1. TiSn2O6 in P-31m: vdW-DF3-opt1 lowest Γ-point phonon frequency excluding acoustic modes (imaginary reported as negative) 74.54 cm⁻¹
2. TaIrAl in P-62m: DFT (PBEsol) (remark: without LO-TO splitting) highest Γ-point phonon frequency 347 cm⁻¹
3. LaAlTe2 in Pm, uniaxial strain ∥ [001]: -1.2%: evGW@r2SCAN calculated Eg^dir 0.972 eV
4. ZrV5O3 in P31m: optB88-vdW (remark: doubtful: it includes the strain energy of another functional's geometry) formation energy -1.39 eV per atom
5. ScIn2S4Br in C2/m: hybrid DFT (HSE06) volume per atom 23.1 Å³ per atom
6. Sc2Ag3 in I4/mmm: hybrid DFT (HSE06) average DOS within approximately ±0.2 eV of the Fermi level 0.478 states/eV per atom
7. dinickel phosphide in P-62m: hybrid DFT (HSE06) (remark: doubtful: it includes the strain energy of another functional's geometry) formation energy -0.54 eV per atom; vs observed: formation enthalpy -44.17 kcal/mol (298 K)
8. MgCdHg2Se4 in I-42m, +1.6% uniaxial strain along [100]: DFT (PBEsol) (remark: without LO-TO splitting) highest Γ-point phonon frequency 271 cm⁻¹
9. MgZn2O3 in P-3m1: DFT (PBEsol) volume per atom 9.6 Å³ per atom
10. NbRuRhAl in I-4m2: DFT (r2SCAN) (remark: without LO-TO splitting) highest Γ-point phonon frequency 312 cm⁻¹
11. Mo2SeTe3 in Pm: r2SCAN+rVV10 calculated E_gap 0.00 eV
12. KAlO2 in Pna21: MACE-MPA-0+D3(BJ) (machine-learned potential) (remark: without LO-TO splitting) highest Γ-point phonon frequency 887 cm⁻¹
13. InAsS4 in I-4: DFT (PBEsol) effective mass of electrons 0.76 m₀
14. LaRu2Ga3 in P6/mmm: DFT (r2SCAN) volume per atom 17.9 Å³ per atom
15. ordered Mg0.25Hg0.5Zn0.25S in R3m: r2SCAN+rVV10 hole effective mass (harmonic mean over directions) 0.308 m₀
16. HfZr4 in I4/m: DFT (PBEsol) lowest Γ-point phonon frequency excluding acoustic modes (imaginary reported as negative) 94.86 cm⁻¹, e-ph resistivity at 300 K (I ∥ ab) 39.14 uOhm cm, 300 K lattice-scattering resistivity along c 38.56 uOhm cm, electron-phonon coupling strength λ 1.206, electron mean free path at 300 K 1.823 nm